DFT results

With r²SCAN, for the best-conducting or the mean polarisation, we obtain for Ni5MnAs (space group P4/mmm) (remark: above a zero of ε1 at 0.79 eV that is too damped to count) an energy of the lowest plasmon for the best-conducting or the mean polarisation of 13.33 eV.

With r²SCAN, for the best-conducting or the mean polarisation, we obtain for ZnZr (space group Pm-3m) (wavelength: 633, thickness: 10) (remark: above a zero of ε1 at 0.22 eV that is too damped to count) an energy of the lowest plasmon for the best-conducting or the mean polarisation of 15.27 eV.

With r²SCAN, for the best-conducting or the mean polarisation, we obtain for Sn2Pt2Sr3 (space group Pbcm) (remark: above a zero of ε1 at 3.07 eV that is too damped to count) an energy of the lowest plasmon for the best-conducting or the mean polarisation of 11.49 eV.

With r²SCAN, for the best-conducting or the mean polarisation, we obtain for CaCu2 (space group Fd-3m) an energy of the lowest plasmon for the best-conducting or the mean polarisation of 9.28 eV.

Calculations on Sc3CoRu2 (space group Cmmm) with r²SCAN, for the best-conducting or the mean polarisation (remark: above a zero of ε1 at 1.52 eV that is too damped to count) yield an energy of the lowest plasmon for the best-conducting or the mean polarisation of 11.92 eV.

Calculations on BiIn2 (space group P63/mmc) with r²SCAN+rVV10, for the best-conducting or the mean polarisation yield an energy of the lowest plasmon for the best-conducting or the mean polarisation of 11.79 eV.

Calculations on ScHf4N4 (space group I4/m) with r²SCAN, for the best-conducting or the mean polarisation (remark: above a zero of ε1 at 1.64 eV that is too damped to count) yield an energy of the lowest plasmon for the best-conducting or the mean polarisation of 18.89 eV.

With r²SCAN, for the best-conducting or the mean polarisation, we obtain for VPuSi3 (space group P63/mmc) (remark: above a zero of ε1 at 4.11 eV that is too damped to count) an energy of the lowest plasmon for the best-conducting or the mean polarisation of 17.48 eV.

With PBEsol, for the best-conducting or the mean polarisation, we obtain for CaRhBi2 (space group P4/nmm) (wavelength: 633, thickness: 10) (remark: above a zero of ε1 at 3.99 eV that is too damped to count) an energy of the lowest plasmon for the best-conducting or the mean polarisation of 13.49 eV.

Calculations on Co4Fe3Si (space group I4/mmm) with r²SCAN, for the best-conducting or the mean polarisation (remark: above a zero of ε1 at 1.13 eV that is too damped to count) yield an energy of the lowest plasmon for the best-conducting or the mean polarisation of 17.72 eV.

Calculations on Al7Cu2Ca3 (space group R-3m) with r²SCAN, for the best-conducting or the mean polarisation yield an energy of the lowest plasmon for the best-conducting or the mean polarisation of 13.59 eV.

With r²SCAN, for the best-conducting or the mean polarisation, we obtain for Hf6Cu7Zn16 (space group Fm-3m) (remark: above a zero of ε1 at 0.89 eV that is too damped to count) an energy of the lowest plasmon for the best-conducting or the mean polarisation of 14.74 eV.

With r²SCAN, for the best-conducting or the mean polarisation, we obtain for Zr5BSb3 (space group P63/mcm) (remark: above a zero of ε1 at 0.26 eV that is too damped to count) an energy of the lowest plasmon for the best-conducting or the mean polarisation of 17.53 eV.

Calculations on Co2FeMn (space group P4/mmm) with r²SCAN, for the best-conducting or the mean polarisation (remark: above a zero of ε1 at 1.03 eV that is too damped to count) yield an energy of the lowest plasmon for the best-conducting or the mean polarisation of 7.41 eV.

With r²SCAN, for the best-conducting or the mean polarisation, we obtain for CuRhZr (space group P4/nmm) (remark: above a zero of ε1 at 1.73 eV that is too damped to count) an energy of the lowest plasmon for the best-conducting or the mean polarisation of 12.52 eV.

With r²SCAN+rVV10, for the best-conducting or the mean polarisation, we obtain for Sc2O (space group I41/amd) (remark: above a zero of ε1 at 1.83 eV that is too damped to count) an energy of the lowest plasmon for the best-conducting or the mean polarisation of 7.54 eV.